DFT results

Q: What does r²SCAN give for Al7 Mg1 Sr2 (space group P$\bar{4}$m2) (constrained to the MgLa$_{2}$Al$_{7}$ lattice)?
A: The resistivity ρ at 300 K is 15.8 μΩ·cm.

Q: What does r²SCAN give for SrAl2GaGe (space group Imm2)?
A: The resistivity ρ at 300 K is 24.0 μΩ·cm.